Computed values

In₂Al₄As₅Bi (space group P3m1) / r2SCANh / theoretical Eg (direct): 0.733 eV
YScO₄ (space group Cm), -1% (001) biaxial strain / HSE06 / theoretical Eg (direct): 5.630 eV / harmonic average of the effective mass of holes over crystal directions: 2.035 m0 / total energy per atom referenced to zero strain: 2.266 meV/atom / average in-plane stress (tensile positive): -2.924 GPa
RbTe (space group Pbam), uniaxial strain ε = +2.4% along [100] / GW (G0W0 from PBE) / theoretical Eg (direct): 2.240 eV
KMgIrCl₆ (space group P312) / DD-r2SCANH / theoretical Eg (direct): 5.651 eV / 50th-percentile optical transition energy: 12.65 eV
Cu2HgIn2Se5 (space group Cm) / HSE06 / theoretical Eg (direct): 0.401 eV
C₁₄H₁₄N₄O₆ (space group P1̄), pressure: 1 GPa / HSE06+D3 / theoretical Eg (direct): 3.595 eV
Al₄SnSiTe₂ (space group I4̄), +2% biaxial (001) strain at constant perpendicular cell length / LDA / theoretical Eg (direct): 0.927 eV
NaBaHgBi (space group F-43m), +1.5% biaxial strain in the (111) plane / SCAN0 / theoretical Eg (direct): 1.712 eV